Computed values

r²SCAN predicts that Ca<sub>3</sub>Ce<sub>2</sub>N<sub>6</sub>Pu (C2/m) has an average net Bader charge per Ca atom of 1.46 e, an average net Bader charge per Ce atom of 1.97 e, an average net Bader charge per Pu atom of 2.02 e and an average net Bader charge per N atom of -1.72 e.
r²SCAN gives SbP4O12 (P21) an average net Bader charge per Sb atom of 2.63 e, an average net Bader charge per P atom of 3.87 e and an average net Bader charge per O atom of -1.51 e.